crystal & symmetry & case & theory & remark & result \\
\hline
monoclinic HfO$_2$ & P2$_1$/c & tin substituting for hafnium, in the q = -2 charge state & r²SCAN & - & separation between tin and its 7th closest neighboring oxygen atom 2.58 Å; spring constant along the line from tin to the 7th closest oxygen atom 0.1 eV/Å² \\
Si$_2$H$_6$ adsorbate on a bare silicon (100) substrate, p(2×2) buckled-dimer surface & - & molecular adsorption, coverage 0.85 nm⁻² & ωB97M-V//r2SCAN+rVV10 & the same calculation in r2SCAN+rVV10 missed its lab check; at best metastable, as a reacted form is lower in r2SCAN+rVV10 & adsorption energy (negative if bound) -0.75 eV \\